InGaZnO$_4$ (P2/m), N-N pair (N$_{\mathrm{O}}$–N$_{\mathrm{O}}$), Ga/Zn row ordering, q = -1, point group C1 by HSE06 at r2SCAN's lattice -> ⟨d(N–Ga)⟩ (2 neighbors, defect N with the smaller minimum N–Ga distance) 1.865 angstrom, average N–Ga bond length (2 bonds) for the defect N atom farther from its nearest Ga 1.923 angstrom